DFT results

Crystal, Space group, Method, Volume per atom [A^3/atom]
rhombohedral BeZn3S3Se, R3m, PBEsol, 18.7
rhombohedral Ta2W5, R-3m, r2SCAN, 16.4
Mg2Ga2Se3Te2, P-3m1, LDA, 24.8
tetragonal Al6As5Sb, P-4m2, GFN1-xTB (tight binding), 22.3